Calculated properties

formula	symmetry	system	method	remark	unpaired-electron count n_unp at a net charge of +4	unpaired-electron count n_unp at a net charge of +3	unpaired-electron count n_unp at a net charge of +2	unpaired-electron count n_unp at a net charge of -1	unpaired-electron count n_unp at a net charge of -2
rhombohedral CaO₆Sc₂Ti	R3, No. 146	V(Ca)	r2SCAN with HSE06 band edges	further charges may be stable	0.00	1	0.00	1	0.00